Within LAK on r2SCAN geometries, 3C-SiC (F-43m) with As on 1.56% of the C sites (7.6×10²⁰ cm⁻³) (periodic array of neutral dopants, at the undoped r2SCAN lattice, no spin-orbit coupling) (remark: not checked against measurements) is found to have a valence-band shift ΔE_v relative to the undoped crystal, aligned at the host cores of 0.028 eV, an unfolded spectral weight of the valence band maximum of 94 %, a percentage contribution of arsenic to the valence band maximum (VBM) of 4.4 %, a dopant-induced CB edge shift (host-core reference) of -0.090 eV, a CBM spectral weight of 99 % and an As character of the CBM of 1.4 %.